First-principles data

Formula & Space group & Theory & net magnetization [μB/atom] \\
\hline
Ca2NbMoO6 & P21/c & r2SCAN+U & 0.00 \\
Si$_{31}$C$_{33}$ & P$\bar{4}$3m & HSEsol & 0.00 \\
Cd5P2I4 & C222 & r2SCAN+rVV10 & 0.00 \\
MoSi2-type Zr$_{2}$Pd & - & DFT (r2SCAN) & 0.00 \\
LiAlSiTe$_{4}$ & Pm & r2SCAN+rVV10 & 0.00 \\
ordered HfSe$_{0.25}$S$_{0.75}$ & P$\bar{6}$m2 & DFT (r2SCAN) & 0.00 \\
Li$_{4}$Cu$_{3}$Ge$_{2}$C$_{6}$ & P321 & DFT (r2SCAN) & 0.00 \\
Ag$_{3}$Hg$_{2}$In & P2/c & DFT (r2SCAN) & 0.00 \\
FeCoSi$_{2}$ & P2$_{1}$ & DFT (r2SCAN) & 0.26 \\
NbGaAl$_{4}$ & P6$_{3}$22 & DFT (r2SCAN) & 0.00 \\
Li$_{3}$GeSb$_{3}$Te$_{7}$ & P3m1 & DFT (r2SCAN) & 0.00 \\
Y$_{2}$Cu(SO$_{4}$)$_{2}$(TeO$_{3}$)$_{2}$ & P$\bar{1}$ & r2SCAN+U & 0.00 \\